Calculated properties

At the r2SCAN level, the (111) surface of Ta4Ga2C [Pbam] shows an E$_{vac}$ − E$_F$ of 4.02 eV.
At the r2SCAN level, Co7 Ge8 Te8 W1 [P1, triclinic] (remark: the magnetic order is undecided) shows a largest atomic magnetic moment of 0.93 μ_B, a magnetization of 0.03 T and an energy of the lowest non-ferromagnetic order relative to the ferromagnetic state of 0.0 meV per magnetic atom.
According to r2SCAN, pyrochlore Yb$_2$V$_2$O$_7$ has a largest atomic magnetic moment of 0.77 μ_B, a magnetization of 0.00 T and an energy of the lowest non-ferromagnetic order relative to the ferromagnetic state of -4 meV per magnetic atom. Experimentally, it has a saturation moment per atom of 0.487 μB (pyrochlore, 4.2 K, fields up to 1.5 T).
According to r2SCAN, Ca1 Cd2 Pd1 [Pnma, orthorhombic] has a crystallographic density D$_x$ of 6.90 g cm⁻³, an energy above the lowest-energy combination of other phases of -15 meV/atom, a crystal binding energy relative to isolated atoms of 2.61 eV/atom and a total DOS at the Fermi energy of 0.48 per eV per atom.
According to r2SCAN, a (110)-oriented surface of Ga2 Ge1 Li2 S6 [Fdd2, orthorhombic] has a surface formation energy of 0.65 J/m².
At the HSE06 level, Y2Te2S [Fddd] shows a calculated smallest direct gap of 1.49 eV and a calculated SOC-corrected band gap of 1.10 eV.
According to r2SCAN+rVV10, Hg12 Mg3 S16 Ti1 [I$\bar{4}$3m, cubic] has a bulk modulus B of 60 GPa.
At the r2SCAN+rVV10, against HSE06's band edges level, Cd on In's site in beta-InSe [P63/mmc] shows an ionisation energy of the defect's deepest level with respect to the closer band edge of 0.18 eV, a donor level below the CBM of 1.02 eV, a defect acceptor level above the valence band edge of 0.18 eV, a defect capture barrier E$_b$ (classical) of 0.48 eV and an acceptor-related emission peak energy of 0.75 eV.
According to r2SCAN+rVV10, a (0001)-oriented surface of FGT [P6$_3$/mmc, hexagonal] has a surface formation energy of 0.22 J/m².
At the r2SCAN+U+rVV10 level, Mn4 O15 Sr7 [P2$_1$/c, monoclinic] shows a G-modulus of 69 GPa and a Young's modulus of 175 GPa.
According to r2SCAN, C27 In1 N27 Ti53 [P1, triclinic] has a crystallographic density D$_x$ of 5.23 g cm⁻³, an energy above the lowest-energy combination of other phases of 44 meV/atom, a crystal binding energy relative to isolated atoms of 6.86 eV/atom and a total DOS at the Fermi energy of 0.31 per eV per atom.
According to r2SCAN, Er2 Ge1 S1 [I4$_1$/amd, tetragonal] (remark: 4f moments left out) has a magnetic moment of 0.00 μB per atom.
According to r2SCAN, Ca1 Y3 [P$\bar{6}$m2, hexagonal] has a G-modulus of 21 GPa and a Young's modulus of 51 GPa.
According to HSE06, Cs2 K4 O5 Zn2 [C2/m, monoclinic] has a calculated smallest direct gap of 3.17 eV and a calculated SOC-corrected band gap of 3.14 eV.
According to r2SCAN, the (13-3) surface of In5As3S3 [Cm] (remark: may be polar) has a surface formation energy of 0.57 J/m².
At the r2SCAN level, lanthanum copper oxytelluride [P4/nmm, tetragonal] shows an atomic volume of 20.4 Å^3/atom.